formula	symmetry	case	functional	wire-grid extinction ratio at 248 nm [dB]	wire-grid transmittance at 248 nm [%]
NiAs-type NiBi	P63/mmc	-	Meep, on r2SCAN	22.4	48
Fe2Co5Si	Pbam	-	Meep, on r2SCAN	20.4	44
inverse trirutile Cr2WO6	P42/mnm	-	Meep, on r2SCAN+U with the gap of HSE06	17.7	56
YAg2In	Fm-3m	-	Meep, on r2SCAN	24.5	46
tetragonal perovskite lead(II) titanate	-	gap: HSE06, wavelength: 248, period: 100, width: 30, height: 150	Meep, on PBEsol with the gap of HSE06	24.5	26
AgFe2V3O12	P-1	-	Meep, on r2SCAN+U with the gap of HSE06	20.1	53
tetragonal spinel Cu2GeO4	-	-	Meep, on r2SCAN with the gap of HSE06	11.0	60
YHf3N4	P6_3/mmc	-	Meep, on r2SCAN	21.1	52
ZnFeCrO4 spinel	Imma	-	Meep, on r2SCAN+U with the gap of HSE06	10.2	70